DFT results

compound & symmetry & theory & result \\
\hline
Gd2SeCl4 & C2/c & r2SCAN & Curie Weiss temperature -2.0 K \\
Mg$_3$Pd$_4$Sr$_2$ & Cmce, No. 64 & r2SCAN & plasma frequency 3.08 eV; rms Fermi velocity 4.87 ×10⁵ m/s; resistivity times mean free path 27.3 ×10⁻¹⁶ Ω m²; lowest plasma frequency 2.89 eV; highest plasma frequency 3.28 eV; resistivity times mean free path along best axis 25.1 ×10⁻¹⁶ Ω m² \\
Y2Pd5Au & Pbam & r2SCAN & resistivity times mean free path along worst axis 30.5 ×10⁻¹⁶ Ω m² \\
C17H16N2O4 & P-1 & HSE06 & calculated band gap 4.16 eV \\